Computed values

When MoSi₄TaZr₂ [Pmm2] is calculated with DFT (PBEsol), the formation enthalpy is -0.45 eV per atom. We ran DFT (PBEsol) on Ni2AuIn3 [Cccm] (at 7.5 GPa) and found that its V/N is 17.5 A^3/atom. When GeO₆Si₂ [C222] (at 6 GPa) is calculated with DFT (PBE), the calculated minimum direct band gap is 4.595 eV. When SnGeSeTe [R3m] (+1.12% shear strain between [0001] and [1-100]) is calculated with r2SCAN meta-GGA, the effective mass of electrons is 0.20 m_e. When TiCuAl [P3m1] is calculated with HSE06 hybrid DFT, the calculated VBM–CBM gap is 0.00 eV. When MgS₃Zn₂ [P3m1] is calculated with PET-OMAD-S+D3(BJ) (machine-learned potential), the min. optical phonon freq. at Γ (imag. as negative) is 56.30 cm⁻¹. When AgCl₅Li₄ [R3̄m] (under uniaxial strain of -1% in the [112̄0] direction) is calculated with DFT (PBE), the strain energy is 0.284 meV per atom and the applied uniaxial stress (σ > 0 for tension) is -0.431 GPa. We ran LAK on HfO₄W [Cmmm] (under biaxial strain of +2.4% in the (001) plane, other dimensions fixed) and found that its average DOS within approximately ±0.2 eV of the Fermi level is 0.750 states/eV per atom.